- zirconium cadmium nitride Zr2CdN (space group P63/mmc, no. 194), (10-10) face: r²SCAN work function φ 3.76 eV
- ZrNi2Rh intermetallic (space group Cmcm, no. 63), (001) face: r²SCAN work function φ 4.48 eV
- Laves phase Ni3SiTi2(10-10) surface, no spin: PBEsol work function φ 4.26 eV
- V4Al5 intermetallic (space group C2/m, no. 12), (20-3) face: r²SCAN work function φ 3.56 eV
- Hf3Co intermetallic (space group Cmcm, no. 63), (021) face, no spin: PBEsol work function φ 3.34 eV
- BN3Zr4(111) surface (space group Cmcm, no. 63): r²SCAN+rVV10 work function φ 2.76 eV
- scandium platinum silicide ScPtSi2 (space group Pnma, no. 62), (201) face: r²SCAN work function φ 4.21 eV
- ScCu4Al intermetallic (space group Cmmm, no. 65), (041) face: r²SCAN work function φ 4.20 eV